Calculated properties

When trigonal WSiC2 (P3m1) (shear strain of +3% between the [1-100] and [0001] directions) is calculated with PBEsol, the DOS within ~0.2 eV of EF is 0.329 states/eV per atom, the strain energy per atom is 1.669 meV per atom and the shear stress component is 1.621 GPa. We ran LDA+U on a two-dimensional structure of TaMoO4 (ε_biax = -0.75% in plane) and found that its DOS within ~0.2 eV of EF is 0.305 states/eV per atom. When RuO2 (P42/mnm) is calculated with PBEsol, the DOS within ~0.2 eV of EF is 0.568 states/eV per atom. When PdCo3GeSi3 (R3) is calculated with PBE, the DOS within ~0.2 eV of EF is 0.443 states/eV per atom. We ran LDA on tetragonal Fe2Pt3Ni3 (P-4m2) and found that its DOS within ~0.2 eV of EF is 0.984 states/eV per atom, its electron spin polarization in an energy window around EF is -55.98 % and its highest spin magnetic moment among all atomic sites is 2.985 Bohr magnetons. When PtNiAl3 (P3m1) (at 12 GPa) is calculated with r2SCAN, the DOS within ~0.2 eV of EF is 0.182 states/eV per atom. We ran PBEsol on rhombohedral VTiCN (R3m) (under uniaxial strain of +2% in the [1-100] direction) and found that its DOS within ~0.2 eV of EF is 0.426 states/eV per atom, its ⟨vF⟩ is 4.311 10⁵ m/s, its strain energy per atom is 5.475 meV per atom and its uniaxial stress (+ tensile, − compressive) is 9.627 GPa. We ran r2SCAN on orthorhombic ordered WGe0.5Si1.5 (Amm2) (ε_biax = +3% in the (100) plane) and found that its DOS within ~0.2 eV of EF is 0.112 states/eV per atom. We ran rSCAN on LiRhGa2 (Fm-3m) and found that its DOS within ~0.2 eV of EF is 0.346 states/eV per atom and its ⟨vF⟩ is 8.967 10⁵ m/s. We ran PBEsol on NiAs-type molybdenum mononitride and found that its DOS within ~0.2 eV of EF is 0.796 states/eV per atom and its ⟨vF⟩ is 3.680 10⁵ m/s. We ran PBE on tetragonal CoFe3 (P4/mmm) (ε_biax = +1.5% in the (001) plane) and found that its DOS within ~0.2 eV of EF is 0.547 states/eV per atom, its ⟨vF⟩ is 3.711 10⁵ m/s, its electron spin polarization in an energy window around EF is -14.86 % and its highest spin magnetic moment among all atomic sites is 2.625 Bohr magnetons. We ran PBEsol on hexagonal ZrWN2 (P-6m2) and found that its DOS within ~0.2 eV of EF is 0.227 states/eV per atom and its ⟨vF⟩ is 2.881 10⁵ m/s. When rhombohedral CeB3C3 (R3m) is calculated with PBE (remark: doubtful), the DOS within ~0.2 eV of EF is 0.523 states/eV per atom, the electron spin polarization in an energy window around EF is 38.41 % and the highest spin magnetic moment among all atomic sites is 0.241 Bohr magnetons. We ran PBE+D3(BJ) on hexagonal TaReS2Te2 (P-6m2) and found that its DOS within ~0.2 eV of EF is 1.037 states/eV per atom. When orthorhombic Sr2GaAl2Ge (Pmm2) is calculated with LAK, the DOS within ~0.2 eV of EF is 0.276 states/eV per atom. We ran r2SCAN on Zr2TaNbN4 (P-6m2) (+0.75% biaxial strain in the (11-20) plane) and found that its DOS within ~0.2 eV of EF is 0.382 states/eV per atom.